First-principles data

[DFT (PBE)] (001)-oriented PdBiSb surface (No. 2), 12.6 Å film: mean nearest-neighbor separation = 2.783 Å, distance between the top and bottom atomic planes of the slab = 10.68 Å, minimum nearest-neighbour distance = 2.714 Å
[rVV10] tetragonal LaC2, S_C center, 1 in 16: near-Fermi-level density of states (DOS, window half-width ≈ 0.4 eV) = 0.337 states/eV per atom
[PBE+D3(BJ)] Cd2SbAuTe5 (P3m1): near-Fermi-level density of states (DOS, window half-width ≈ 0.4 eV) = 0.436 states/eV per atom
[DFT (r2SCAN)] Ni3AgAl6 (No. 164): average volume per atom = 14.5 Å3/atom
[DFT (PBEsol)] NiFe (P-6m2), (11-20) surface, 4.9 Å film: surface energy = 2.61 J/m^2
[DFT (r2SCAN)] Ge2Si4C (No. 8), Ga_Ge center (next to 2 Ge and 2 Si), 25% Ga: near-Fermi-level density of states (DOS, window half-width ≈ 0.4 eV) = 0.104 states/eV per atom
[DFT (PBE)] TiTaSi4 (No. 22), neutral Ti_Ta center, 36-atom cell: near-Fermi-level density of states (DOS, window half-width ≈ 0.4 eV) = 0.285 states/eV per atom
[MS2] (11-20)-oriented ordered Cd0.5Zn0.5S surface (No. 156), 7.9 Å film: theoretical E_g (direct) = 2.535 eV
[DFT-LDA] InGaAlAs3 (No. 25): lattice parameter along the a axis = 4.070 Å, cell length b = 12.21 Å, lattice parameter c = 5.750 Å
[DFT (PBE)] Ti3WCu4 (No. 107): near-Fermi-level density of states (DOS, window half-width ≈ 0.4 eV) = 0.712 states/eV per atom, enthalpy of mixing ΔH_mix from the P4/nmm end members TiCu and WCu = -1.496 meV atom⁻¹
[DFT (PBEsol)] ordered Zr0.5Ti0.5O2, thin (100)-oriented layer, about 10 Å thick: electron affinity = 4.02 eV
[DFT (PBE)] (100)-oriented tetragonal LaOCl surface, 10.3 Å film: mean nearest-neighbor separation = 2.584 Å, distance between the top and bottom atomic planes of the slab = 8.323 Å, minimum nearest-neighbour distance = 2.273 Å
[DFT (PBE)] CoCu3 (Pm-3m) (remark: doubtful: it includes the strain energy of another functional's geometry): heat of formation = 0.21 eV/atom
[PET-OMat-S (machine-learned potential)] TiNb5CrWC4 (No. 6): heat of formation = -0.41 eV/atom
[DFT (PBEsol)] (100)-oriented Co2ZrSi2 surface (No. 139), 7.4 Å film: surface energy = 2.88 J/m^2
[DFT (PBE)] In2CS (No. 160): density = 5.310 g/cc, mean nearest-neighbor separation = 2.293 Å, S–neighbour distance averaged over the 4 closest atoms = 2.630 Å
[PBE+D3] TlGaSeTe (No. 160), isolated sheet, 2 layers (remark: doubtful): E_vac − E_F = 4.79 eV
[r2SCAN+rVV10] SnSi2O6 (No. 5), neutral Si_Sn center, 36-atom cell, from the pure elements (remark: doubtful: it includes the strain energy of another functional's geometry): defect formation enthalpy ΔH_f = -4.18 eV
[DFT-LDA] HfZr2N3 (No. 164), C_N center (next to 6 Zr), 16.7% C: near-Fermi-level density of states (DOS, window half-width ≈ 0.4 eV) = 0.291 states/eV per atom
[PET-OMat-S (machine-learned potential)] Cd3SeS2 (No. 44): heat of formation = -0.64 eV/atom
[DFT (PBEsol)] Ga2Al2SbAs3 (Amm2), neutral As-on-Sb antisite, 48-atom cell: theoretical widest band gap in the vicinity of the Fermi level = 0.404 eV, theoretical gap between the highest occupied and lowest unoccupied levels = 0.404 eV
[hybrid DFT (HSE06)] ordered BiSbS1.5Te1.5 (No. 8), isolated sheet, 2 layers (remark: doubtful: the run may have ended in a false, metastable or unconverged electronic or spin state): electron affinity = 4.80 eV
[PET-MAD-S 1.6 (machine-learned potential)] CaCd3Ge (No. 129): bulk elastic modulus = 49 GPa
[DFT (PBEsol)] rock-salt VC (Fm-3m), Zr substituting for V, 1 in 16: ΔE_sub = 0.46 eV
[DFT (PBEsol)] ThCd2, thin (11-20)-oriented layer, about 8 Å thick: theoretical E_g = 0.00 eV
[DFT (PBEsol)] (11-20)-oriented Li2ZnSi3 surface (No. 156), 8.1 Å film (remark: doubtful: it includes the strain energy of another functional's geometry): surface energy = 0.91 J/m^2
[SevenNet-l3i5+D3(BJ) (machine-learned potential)] PbSi5C6 (P31m): heat of formation = 0.05 eV/atom
[DFT (r2SCAN)] (110)-oriented pyrite IrO2 surface, 3.4 Å film: ionisation energy = 5.06 eV
[DFT (r2SCAN)] ordered Mg0.5Zn0.5Al2O4 (No. 216) (remark: doubtful): hole effective mass m_h* harmonically averaged over directions = 1.103 mₑ
[r2SCAN+D4] Bi2O2Se (I4/mmm), (101) surface, 3.7 Å film: electron affinity = 3.28 eV
[DFT-LDA] NaBiS2 (R-3m), (11-20) surface, 8.0 Å film (remark: doubtful: it includes the strain energy of another functional's geometry): surface energy = 0.54 J/m^2
[optB88-vdW] ordered TiCl1.5I1.5 (No. 6): highest spin moment of any atom = 0.000 μ_B